hydroxylated (0001) surface of hexagonal La₂O₃ with 10.0 OH groups per nm², reaction O-Hf(NMe2)3* + H2O → O-Hf(NMe2)2(OH)* + HNMe2 (co-reactant's ligand exchange; following O-H* + Hf(NMe2)4 → O-Hf(NMe2)3* + HNMe2; the grafted Hf is bonded to one O and two OH of the surface), surface cell area 1.20 nm²
functional: r2SCAN+rVV10
remark: this method missed its lab check on barriers; a higher saddle may lie on the way; the saddle covers only a later part of the step
activation barrier from the start of the path: 0.54 eV
apparent activation energy (TS relative to the separated reactants): -0.80 eV
Ea,rev (from adsorbed products): 0.01 eV
overall energy barrier including desorption (largest rise from any state to a later one): 0.66 eV

cementite-type Pd₃P
functional: optB88-vdW//rev-vdW-DF2
remark: not checked against measurements; counts from a falsely ferromagnetic state of an element
formation energy from the elements (from solid Pd and black phosphorus): -0.43 eV/atom

gaseous TiF4(NHMe2)⁺, doublet, in loosely held pieces, cation of: (dimethylamine)tetrafluorotitanium
functional: ωB97X-D3(BJ)
Hirshfeld charge on Ti: 0.88 e
minimum Hirshfeld atomic charge q(F): -0.22 e
most positive Hirshfeld charge on a single F atom: -0.18 e
Hirshfeld spin density on Ti: 0.00
Hirshfeld spin population per F atom: 0.00

low-cristobalite SiO₂(101) (NH₂ coverage: 4.9 nm⁻²), band of the rock of CH3 bonded to N (mixed with the rock of CH3 bonded to C; the lower in wavenumber of 2 such; 5 modes per cell) at the reacting site after the step N-H* + Hf(NEtMe)4 → N-Hf(NEtMe)3* + HNEtMe, 1.6 nm² supercell
functional: r2SCAN+rVV10
remark: not checked against measurements; one of several forms of this termination; the product may have lower forms
IR intensity per cell from the dynamic dipole normal to the surface: 5.7 km/mol

a-GaZnO (Ga:Zn = 2:1), Ga atom (neighbours O at 1.81, 1.87 and 1.93 Å; nearest metal Zn at 3.01 Å; 1.92 Å from the defect) with the most spin in its sphere at an O vacancy (charge +1; the missing O was bonded to 2 Ga and 1 Zn; nearest metals Zn at 1.9 Å, Ga at 1.9 Å, Ga at 2.5 Å, Ga at 3.1 Å and Ga at 3.2 Å)
functional: LAK on r2SCAN geometries
remark: a learned potential made the glass; this form is never the stable one in HSE06
s-orbital spin population in the atom's PAW sphere: 0.092 electrons
on-site p spin magnetisation within the PAW radius: 0.089 electrons
d-orbital spin population in the atom's PAW sphere: 0.006 electrons

V_O at the 180° (100) domain wall in orthorhombic Pca2_1 ZrO₂, with the tetragonal pattern reversed and the polar layers in register, charge +2, defect at (0.25, 0.25, 0.25) of the non-polar parent's cell, 4-fold O site, one defect per 51 Å² of wall
functional: r2SCAN on r2SCAN+rVV10 geometries
remark: not checked against measurements; the wall slides freely from some places; uncorrected for its images' field, which can attract the wall
defect–domain-wall binding energy (positive = attractive): 0.358 eV

reaction Mo(PhMe)2(g) + 10 CH3OH(g) → Mo(s) + 10 CO(g) + 14 CH4(g)
functional: optB88-vdW//rev-vdW-DF2
remark: this method missed its lab check, putting depositions too far uphill
ΔE_elec of reaction: -0.24 eV
free energy of reaction, ΔGr, at 200 °C and a partial pressure of 1 bar for each gas: -10.40 eV
free energy of reaction, ΔGr, at 300 °C and a partial pressure of 1 bar for each gas: -12.21 eV
free energy of reaction, ΔGr, at 400 °C and a partial pressure of 1 bar for each gas: -14.01 eV

gas-phase dissociative electron attachment e⁻ + MoCp2F → MoCpF⁻ + Cp
functional: B2GP-PLYP-D3(BJ)//ωB97X-D3(BJ)
remark: not checked against measurements; spin-contaminated
thermochemical threshold at 0 K: 2.98 eV

a free-standing (111) film of 5 cation layers cut from monoclinic (P21/c) HfO2, with 2 H2O taken up on each face per 49 Å² cell
functional: r2SCAN+rVV10
remark: not checked against measurements
CN_eff (cation layer 1 from the surface, two-face average): 6.3
CN_eff (cation layer 2 from the surface, two-face average): 6.6
CN_eff (cation layer 3 from the surface, two-face average): 6.8

amorphous Si₃N₄ functionalized with NH₂ (4.3/nm²) and NH (4.3/nm²), etch step (*N)SiF3 + H2O(g) → *NH + SiF3(OH)(g) (H2O breaking the last Si-N back bond; once the site has reacted with 2 HF; the site also has a dative bond to *NH2), Si site, nearest neighbors before the step: F 1.61 Å, F 1.61 Å, F 1.63 Å, N 1.73 Å, N 2.15 Å, bond broken: 1.73 Å, cell area: 1.16 nm²
functional: transition-state theory on r2SCAN+rVV10
remark: this method missed its lab check on barriers; its edge-sharing tetrahedra may be unusually reactive; one patch of a glass that a learned potential made; one site of one small amorphous model; the surface is metastable, as it has a lower form
log10 of the reaction rate per free site in s⁻¹ from the gas phase at 1 Torr and 25 °C: -10.1
log10 of the reaction rate per free site in s⁻¹ from the gas phase at 1 Torr and 250 °C: -5.2
log10 of the reaction rate per free site in s⁻¹ from the gas phase at 1 Torr and 600 °C: -2.5
log₁₀[k(25 °C)/s⁻¹] for reaction from the adsorbed complex: -7.1
log₁₀[k(250 °C)/s⁻¹] for reaction from the adsorbed complex: 0.6
log₁₀[k(600 °C)/s⁻¹] for reaction from the adsorbed complex: 4.6

loss of one H atom from adsorbed CH₂NH₂ to the Ru(101̄5) surface, leaving CHNH₂* and H*
functional: RPBE//rev-vdW-DF2
remark: not checked against measurements
energy of reaction with all species adsorbed separately: 0.07 eV

TS of the addition channel leading to MoO(OH)₂Br₂ in the gas-phase reaction of MoO₂Br₂ with H₂O, along the singlet reaction coordinate
functional: ωB97X-D3(BJ)
bond-breaking H···O distance: 1.26 angstrom
order of the breaking hydrogen-oxygen bond from Mayer analysis: 0.39
incipient Mo–O bond distance: 2.10 angstrom
Mayer bond order between the bond-forming Mo and O atoms: 0.67
incipient H–O bond distance: 1.18 angstrom
Mayer bond order between the bond-forming H and O atoms: 0.51